formula, symmetry, method, calculated band-gap energy [eV]
Sr11Os4O24, C2/c, HSE06, 1.30
NH4AsO2, P2_1/c, HSE06, 4.89
Ru-1212 (Sr2GdCu2RuO8), P4/mbm, r2SCAN, 0.00
Y2Ni3ZnSn4, P-4m2, r2SCAN, 0.00
RuPdPt2, P4/mmm, r2SCAN, 0.00
KMnCrF6, P-31c, HSE06, 5.10
Cu4Ti7S16, R3m, r2SCAN, 0.00
Pd6PtGa2, Fmmm, r2SCAN, 0.00
NpS2Cl2, C2/m, HSE06, 1.94
Na2HgOCl2, Cmcm, HSE06, 4.56
K3CoBr5, I4/mcm, HSE06, 3.85
HgGeI4, C2/m, HSE06, 1.59